Computed values

Q: What does r2SCAN give for ZrNiAl2 [No. 166]?
A: The permittivity at 633 nm (ε1) is 4.3 and the permittivity at 633 nm (ε2) is 18.

Task: estimate the r2SCAN shifted to the HSE06 gap result for Cs2K3TlF6 [C2/m].
Answer: refractive index at long wavelengths 1.57, electronic permittivity 2.46, refractive index at 589 nm 1.59, birefringence at long wavelengths 0.013, birefringence at 589 nm 0.016 and Abbe number 43

Q: What does r2SCAN give for MoCrP2 [No. 194]?
A: The formation energy is -0.63 eV per atom.

Task: estimate the r2SCAN result for WPd6Ga [No. 123].
Answer: permittivity at 633 nm (ε1) 8.6 and permittivity at 633 nm (ε2) 36

Q: What does r2SCAN give for Ta5W4Zn [P4/mmm]?
A: The interband ε2 (0.5 eV) is 71, the interband ε2 (0.75 eV) is 58, the interband ε2 (1 eV) is 42, the interband ε2 (1.25 eV) is 36, the interband ε2 (1.5 eV) is 25 and the interband ε2 (2 eV) is 22.

Q: What does r2SCAN give for Ni15Al4Si [P4/mmm]?
A: The log moment slope with log volume is 1.01 and the hydrostatic bulk modulus is 209 GPa.

Q: What does r2SCAN give for Na3Np3GeS8 [R-3m]?
A: The magnetisation is 0.32 T.

Task: estimate the r2SCAN result for LaPd2As2 [No. 129].
Answer: states at the Fermi level per eV per atom of its element (La 5d) 0.30, states at the Fermi level per eV per atom of its element (La 4f) 0.084, states at the Fermi level per eV per atom of its element (Pd 4d) 0.24, states at the Fermi level per eV per atom of its element (As 4s) 0.025 and states at the Fermi level per eV per atom of its element (As 4p) 0.30